compound	symmetry	case	theory	result
LiLaPd6B	P42/mmc	(201) surface	r2SCAN	surface energy 1.45 J/m²
YAu3Zn2	P-3m1	-	r2SCAN	formation energy -0.56 eV per atom
Ra2Ba2CuAsS3	P63/mmc	-	r2SCAN	density 5.60 g/cm³; energy above competing phases 20 meV/atom; cohesive energy 4.34 eV/atom
CuVO3	R3c	-	r²SCAN+U	volume 9.8 Å³ per atom
Pb2Ni2O7	Fd-3m	-	r2SCAN	formation energy -0.94 eV per atom
Rb8Hg4InVSi2Te16	P-42m	-	HSE06	computed band gap 1.25 eV
ThTaC2	Pnma	-	PBEsol	net magnetic moment 0.00 μB per atom
Bi24Cu7MnO48	C2	-	r²SCAN+U	volume 15.3 Å³ per atom
Cd14GeTe16	Pmm2	(001) surface	r²SCAN+rVV10	surface energy 0.43 J/m²
TaWTcC2N	Pmm2	interstitial H (H_i)	r2SCAN	binding energy of one added H atom -0.96 eV; volume that one added H atom takes up 2.5 Å³; change of the cell's net moment with one H atom added 0.00 μB
BaPd2Sn	P6_3/mmc	(0001) slab, terminated at a different atomic plane	r2SCAN	surface energy 0.84 J/m²
tetragonal Fe2B	I4/mcm	dilute Cu solute	r2SCAN	heat of solution of Cu 0.69 eV; heat of solution of Cu at saturation 0.69 eV; change of volume by one atom of Cu 0.1 Å³; excess of the heat at saturation over that from the element 0.00 eV
Rb3LiMgCl6	R-3c	-	r²SCAN+rVV10	volume 26.7 Å³ per atom
Tl4TiS4	P2_1/c	start: r²SCAN	G0W0@r²SCAN	least direct gap by G0W0 from r2SCAN 3.37 eV; excess of the least direct gap over the band gap by G0W0 from r2SCAN 0.03 eV
KBaBiSnO6	F-43m	-	HSE06	computed band gap 0.00 eV
La5ThNbO12	P1	-	r2SCAN	net magnetic moment 0.00 μB per atom
Cu3TaTeS3	R3m	-	HSE06	net magnetic moment 0.00 μB per atom
indium mononitride	P6_3mc	-	the study of doping limits (r²SCAN, against HSE06's band edges)	p-type doping limit above the valence-band top 0.09 eV; n-type doping limit below the conduction-band bottom -3.07 eV
KGd2H2Se2	P6_3/mmc	-	r2SCAN	computed band gap 0.00 eV
Ru5Si	P-62m	compare: mixture	PBEsol	band gap in PBEsol 0.00 eV
MgZnHfO4	P4_122	-	r2SCAN	density 6.79 g/cm³; energy above competing phases 41 meV/atom; cohesive energy 5.89 eV/atom
Ca3LaFe8As8	P222	(001) surface	r2SCAN	adsorption energy of CO by r2SCAN -0.57 eV
Cs2Rb6K6Si4Te3F24	R-3m	-	r2SCAN	formation energy -2.98 eV per atom
Ni4O2(OH)3F	P2/m	-	r²SCAN+U	net magnetic moment 0.15 μB per atom